Simulation summary

formula & symmetry & case & functional & remark & no-phonon line energy for hole trapping by the defect in charge state +1 [eV] & relaxation energy E_rel (hole capture, initial charge +1) [eV] & mean phonon energy of the q → q + 1 hole-capture transition with q = +1 [meV] & lower-bound estimate of the Huang–Rhys parameter S for hole trapping in charge state +1 & classical barrier ΔE_b for non-radiative hole capture in the +1 charge state [eV] & emission peak energy for radiative hole capture in charge state +1 [eV] \\
\hline
4H-SiC & P63mc & Ba on C's site, on the 2b site with 4 Si neighbours at a mean 1.88 Å & DD-RSH-CAM & a charge may not be stable & 1.96 & 0.18 & 87 & 2.0 & 4.48 & 1.78 \\